Calculated properties

the gas-phase reaction PtCl4 → PtCl3 + Cl was studied in r²SCAN-D4//PBE0-D3(BJ) (remark: not checked against measurements; the functionals disagree widely), where its bond dissociation enthalpy at 298 K equals 220.6 kJ mol⁻¹.
the gas-phase reaction GeCl3(NEt2) → GeCl3 + NEt2 was studied in r²SCAN-D4//PBE0-D3(BJ) (remark: not checked against measurements), where its bond dissociation enthalpy at 298 K equals 263.4 kJ mol⁻¹.
the gas-phase reaction ZrCl2(OH)2 → ZrCl(OH)2 + Cl was studied in ωB97M-V//PBE0-D3(BJ) (remark: not checked against measurements), where its bond dissociation enthalpy at 298 K equals 490.6 kJ mol⁻¹, its free energy change ΔG for the reaction at 298 K, 1 bar equals 452 kJ mol⁻¹, its free energy change ΔG for the reaction at 500 K, 1 bar equals 426 kJ mol⁻¹ and its free energy change ΔG for the reaction at 700 K, 1 bar equals 400 kJ mol⁻¹.
Within r²SCAN-D4//PBE0-D3(BJ), the gas-phase reaction HfCl → Hf + Cl (remark: not checked against measurements; spin-orbit coupling is treated only roughly; the program warned about an electronic state) is found to have a bond dissociation enthalpy at 298 K of 475.3 kJ mol⁻¹.
the gas-phase reaction Se(iPr)Cl → SeCl + iPr was studied in r²SCAN-D4//PBE0-D3(BJ), where its bond dissociation enthalpy at 298 K equals 229.1 kJ mol⁻¹.
the gas-phase reaction Te(NCO)2 → Te(NCO) + NCO was studied in ωB97M(2)//PBE0-D3(BJ) (remark: not checked against measurements), where its bond dissociation enthalpy at 298 K equals 251.8 kJ mol⁻¹.
the gas-phase reaction Ge(OiPr)4 → Ge(OiPr)3 + OiPr was studied in r²SCAN-D4//PBE0-D3(BJ) (remark: not checked against measurements), where its bond dissociation enthalpy at 298 K equals 362.0 kJ mol⁻¹.
Within PBE0-D3(BJ), the gas-phase reaction InCpCl2 → InCl2 + Cp (remark: not checked against measurements) is found to have a bond dissociation enthalpy at 298 K of 210.0 kJ mol⁻¹ and a reaction entropy at 298 K and 1 bar of 187 J/(mol K).